compound & space group & functional & antiferromagnetic transition temperature [K] & T$_{MFA}$ [K] & Θ$_{CW}$ [K] & magnon band width [meV] & fastest spin-wave speed [km/s] & spin-wave velocity along the slowest direction [km/s] \\
\hline
Mg$_2$FeWO$_6$ & P2$_1$/c & r²SCAN+U & 14 & 19 & -24 & 2.8 & 1.8 & 1.4 \\